DFT results

CsCl-type LuCd | r²SCAN | magnetic moment per atom: 0.00 μB per atom
cubic Ti<sub>2</sub>BO<sub>4</sub> in Fd-3m | PBE | magnetic moment per atom: 0.00 μB per atom
monoclinic KMo<sub>2</sub>Cl<sub>3</sub>F<sub>4</sub> in C2 | r²SCAN | E<sub>f</sub>: -2.13 eV per atom
Rb2Te2 in P-62m | r2SCAN+rVV10 | V/N: 46.6 Å^3/atom